First-principles data

Task: estimate the r2SCAN+D4 result for příbramite (CuSbSe2) [Pnma].
Answer: smallest energy separation to the next band among states near the valence band maximum 0.00 eV, lowest hole effective mass in any crystal direction 1.48 m_e, hole effective mass in the heaviest direction 2.38 m_e, VB1–VB2 splitting at the VBM 0.00 eV and average in-plane electron effective mass 0.41 m_e